DFT results

hybrid DFT (HSE06) predicts that Sr<sub>2</sub>BiGaO<sub>6</sub> (space group #14) has a formation energy of -1.99 eV per atom.
r2SCANh gives CuIn<sub>15</sub>Si<sub>7</sub>O<sub>36</sub>(SO<sub>4</sub>) (space group #6) a formation energy of -2.10 eV per atom.
DFT (r2SCAN) gives ZnCO<sub>3</sub> (space group #91) a formation energy of -1.54 eV per atom. When ZnCO3 (R-3c) is measured, the formation enthalpy is -812.78 kJ/mol (298.15 K).
r2SCAN+rVV10 predicts that AlV2O6F·2H2O (space group C2/m) has a formation energy of -2.18 eV per atom.
DFT (r2SCAN) gives BaSrTh2Sc4Pt2Ge2N2 (space group P4/nmm) a formation energy of -1.29 eV per atom.
DFT (r2SCAN) gives CsBaAu3 (space group Pmmn) a formation energy of -0.55 eV per atom.
r2SCAN+U gives La10Mg5Ga2Ge3O29 (space group P1) a formation energy of -3.19 eV per atom.
r2SCAN+rVV10 predicts that Sc<sub>2</sub>Te<sub>3</sub> (space group #10) has a formation energy of -1.41 eV per atom.